Computed values

At the r2SCAN+U+rVV10 level, Co2B6O9ClF2(NO3) (R-3, No. 148) (remark: the magnetic order is undecided) shows a net magnetic moment μ of 0.25 μB/atom. According to r2SCAN meta-GGA, BaCu3PSe5 (P2_1/m, No. 11) has a net magnetic moment μ of 0.00 μB/atom. According to r2SCAN meta-GGA, YTi3N5 (Pnna, No. 52) has a net magnetic moment μ of 0.00 μB/atom. According to r2SCAN+rVV10, La2WO5(O2) (Pnma, No. 62) has a net magnetic moment μ of 0.00 μB/atom. At the r2SCAN meta-GGA level, Mn3GeC (I4/mcm) shows a net magnetic moment μ of 0.21 μB/atom. According to r2SCAN meta-GGA, Ti4VMoC3N3 (P6_3mc, No. 186) has a net magnetic moment μ of 0.00 μB/atom. At the r2SCAN+rVV10 level, La2Sn2O5 (R-3m, No. 166) shows a net magnetic moment μ of 0.00 μB/atom. According to r2SCAN meta-GGA, osmium dioxide (P4_2/mnm, No. 136) has a net magnetic moment μ of 0.00 μB/atom. At the r2SCAN+U level, cubic nickel(II) oxide shows a net magnetic moment μ of 0.00 μB/atom. According to r2SCAN meta-GGA, Na2CoAlO4 (R-3m) has a net magnetic moment μ of 0.00 μB/atom. At the r2SCAN meta-GGA level, Be2GeON2 (P3m1, No. 156) shows a net magnetic moment μ of 0.00 μB/atom. According to r2SCAN meta-GGA, Cu2HfO5 (Imm2, No. 44) has a net magnetic moment μ of 0.00 μB/atom. At the HSE06+D3 level, GeSi2Te5 (P21/c) shows a net magnetic moment μ of 0.00 μB/atom. According to r2SCAN+rVV10, LiZn2AlTe4 (I-42m, No. 121) has a net magnetic moment μ of 0.00 μB/atom. At the r2SCAN+U level, Fe8Ti3O18 (P3, No. 143) shows a net magnetic moment μ of 0.00 μB/atom. At the r2SCAN+rVV10 level, SrAg2F4 (R-3m) shows a net magnetic moment μ of 0.00 μB/atom. According to r2SCAN+U, CaTiF4 (R-3m, No. 166) (remark: the magnetic order is undecided) has a net magnetic moment μ of 0.33 μB/atom. According to r2SCAN meta-GGA, Co2GaAs (P-6m2, No. 187) has a net magnetic moment μ of 0.00 μB/atom. At the HSE06 hybrid DFT level, BeAs2O6 (P-31m, No. 162) shows a net magnetic moment μ of 0.00 μB/atom. According to r2SCAN meta-GGA, ScMoO2 (P6_3/mmc, No. 194) has a net magnetic moment μ of 0.00 μB/atom. At the r2SCAN+rVV10 level, Si2CO2 (C2, No. 5) shows a net magnetic moment μ of 0.00 μB/atom. According to r2SCAN+rVV10, LaYSiS5 (C2/c, No. 15) has a net magnetic moment μ of 0.00 μB/atom. According to r2SCAN+U, Mn2Au2O5 (P-3m1, No. 164) (remark: the magnetic order is undecided) has a net magnetic moment μ of 0.17 μB/atom. At the r2SCAN meta-GGA level, NbGe5 (Pmma, No. 51) shows a net magnetic moment μ of 0.00 μB/atom.